DFT results

## Ag2GeTe3 in Cc
r2SCAN+rVV10 results
density: 6.09 g/cm3
decomposition energy ΔEd (compound minus competing phases): 13 meV atom⁻¹
cohesive energy (E_coh): 3.04 eV atom⁻¹

## rocksalt MgTe, temperature: 900, bands: hse06, carriers: electrons, doping: 19
AMSET without the carriers' screening of phonons (r2SCAN's bands fitted to HSE06's, with spin-orbit coupling) results
AMSET-calculated electron mobility μe at 900 K: 29 cm²/(V s)
second-best-axis μn at 900 K computed with AMSET: 29 cm²/(V s)
POP share of the total electron scattering rate at 900 K (pure crystal): 98 %
inverse electron lifetime due to polar phonons in the impurity-free crystal at 900 K: 248.5 per ps
electron mobility at n = 10¹⁹ cm⁻³ and 900 K (AMSET): 28 cm²/(V s)
σ (AMSET, ne = 10¹⁹ cm⁻³, T = 900 K): 44 S/cm